DFT results

Formula	Space group	System	Functional	Result
AlFeLa2O6	I4/m, no. 87	-	DFT (LDA)	density of states within about 0.2 eV of the Fermi level 0.317 states/eV per atom; spin polarisation near the Fermi level -9.57 %; largest spin moment on one atom 3.666 μB
PdMoGe	P-62m, no. 189	-	DFT-PBE	density of states within about 0.2 eV of the Fermi level 0.876 states/eV per atom
L12 Co3Ta	-	(110) biaxial strain, ε = +0.75%	BLYP	density of states within about 0.2 eV of the Fermi level 1.048 states/eV per atom; mean Fermi velocity 2.430 10⁵ m/s; energy relative to the unstrained cell 1.905 meV/atom; mean in-plane stress, positive in tension 3.174 GPa
SnVS4	-	free-standing 2D crystal, uniaxial strain ε_yy = -1%, y in-plane and ⊥ shortest lattice vector	DFT-PBEsol	density of states within about 0.2 eV of the Fermi level 0.418 states/eV per atom; spin polarisation near the Fermi level 53.10 %; largest spin moment on one atom 0.704 μB; energy relative to the unstrained cell 0.787 meV/atom; uniaxial stress, positive in tension -0.732 N/m